Simulation summary

BaCa₇Br₈F₈ (space group Cmm2, No. 35); vdW-DF3-opt2; volume 20.4 Å³ per atom
Cs3GeI3Br2 (space group Cmcm); r²SCAN+rVV10; magnetic moment 0.00 μB per atom